Calculated properties

Task: estimate the r2SCANh, of the electrons alone, at long wavelengths result for LiMgBN2 [I-4m2, tetragonal].
Answer: birefringence 0.220 and optical refractive index 1.713

Q: What does HSE06, on the structure from r2SCAN+U, of the electrons alone, at long wavelengths give for K2Cu3Ge5O14 [P-1, triclinic]?
A: The birefringence is 0.124 and the optical refractive index is 1.758.